Computed values

| crystal | case | functional | remark | result |
|---|---|---|---|---|
| solid Hf(C7H7)(C5H5) (C7H7 has SMILES C1=CC=C[CH-]C=C1) | molecular crystal, space group Pnma, 4 formula units per primitive cell, hypothetical packing copied from the Zr analogue | rev-vdW-DF2 | this method missed its lab check on differences between like compounds; probably too high, as the crystal has no thermal expansion or disorder; a very soft mode may overstate the entropy and pressure | entropy of sublimation at 298 K and 1 bar 191 J/(mol K) |
| surface reaction Al(C2H5)2Cl_ads → Al(C2H5)Cl_ads + C2H5_ads at the Al/Sc-terminated (111) surface of Al3Sc | - | harmonic transition-state theory on rev-vdW-DF2 | this method missed its lab check on barriers | 200 °C forward rate constant, log10(k/s⁻¹) 6.8; 300 °C forward rate constant, log10(k/s⁻¹) 7.7; 400 °C forward rate constant, log10(k/s⁻¹) 8.4; lg(k_rev/s⁻¹) at 300 °C, site-normalised, unit coverages 7.4; log₁₀ of the surface reaction probability per collision from the gas phase at 300 °C 0.0 |
| amorphous MoO3 with 4.1 OH per nm² (a model of molybdenum's native oxide) | HfCl4 adsorbed on a full inhibitor layer of aniline (bound by aniline + OH* → C6H6N* + H2O; 2.7 per nm²), 1.46 nm² cell | r2SCAN+rVV10 | one patch of a glass that a learned potential made | d_min(Hf_molecule–O_surface) 2.15 Å; precursor Hf height above the top non-hydrogen atom of the undisturbed layer -1.7 Å; net QTAIM (Bader) charge of the adsorbed species -0.08 e |
| amorphous As2Se3 | reaction As-As + H2O → As-OH + H-As of one molecule with one As-As bond, at one 2.52 Å bond picked for a low transition state, with the attacked As bonded to 2 Se and 1 As, and the leaving As to 2 Se and 1 As at angles of 86° and 96° to the bond, in the product | r2SCAN+rVV10 | a learned potential made the glass; other bonds change too | interatomic distance between the attacked and leaving arsenic atoms 3.17 Å; interatomic distance from the attacked As center to the O of the reacting molecule 1.83 Å; distance between the O of the molecule and the transferred H 4.57 Å; distance between the leaving-group arsenic and the transferring hydrogen 1.53 Å |
| PbOCl2 → PbCl2 + O (gas phase) | - | r2SCAN-D4//ωB97X-D3(BJ) | not checked against measurements | 0 K bond dissociation energy 1.08 eV |
| amorphous In-Zn oxide (In:Zn = 1:5) | Zn atom (neighbours O at 1.90, 2.04 and 2.20 Å; nearest metal Zn at 2.71 Å; 1.8 Å from the defect) with the most spin in its sphere at an O vacancy (charge +1; the missing O was bonded to 4 Zn; nearest metals Zn at 1.8 Å, Zn at 2.1 Å, Zn at 2.3 Å, Zn at 2.6 Å and Zn at 3.6 Å) | HSE06 on r2SCAN geometries | not checked against measurements; a learned potential made the glass; it may ionize in a larger cell; the isotropic part lacks core polarization; this form is never the stable one in HSE06 | a_iso(⁶⁷Zn) 280 MHz; smallest-magnitude principal value of the ⁶⁷Zn hyperfine tensor 272 MHz; intermediate-magnitude principal component of the zinc-67 hyperfine interaction 273 MHz; principal value of A(⁶⁷Zn) with the largest magnitude 296 MHz |
| bare Ru(0001) slab | (ethylcyclopentadienyl)(pyrrolyl)ruthenium adsorbed on a full inhibitor layer of acetylacetone (enol) (bound by Hacac → C5H7O2* + ½ H2; 2.5 per nm²), less one molecule per cell,, 1.57 nm² cell | transition-state theory on optB88-vdW//r2SCAN+rVV10 | not checked against measurements; with estimated vibrations | Arrhenius E_des for intact molecular desorption at 250 °C 1.38 eV; log10 of the molecular desorption rate constant in s⁻¹ at 150 °C 1.6; log10 of the molecular desorption rate constant in s⁻¹ at 250 °C 4.8; log10 of the molecular desorption rate constant in s⁻¹ at 350 °C 6.9 |
| amorphous SiO2 slab with an areal density of 4.1 OH per nm² | etch step (*O)2SiF2 + HF(g) → (*O)SiF3 + *OH (HF breaking the Si-O back bond), at a site where one Si atom starts bonded to F at 1.58, F at 1.58, O at 1.59, O at 1.61 Å, 1.45 nm² cell | rev-vdW-DF2//r2SCAN+rVV10 | not checked against measurements; one patch of a glass that a learned potential made; one site of one small amorphous model; the surface is metastable, as it has a lower form | adsorption energy before reaction (negative if bound) -0.27 eV; E(product) − E(separated reactants) -0.25 eV; energy of reaction at the most stable site found, referenced to the separated reactants -0.55 eV |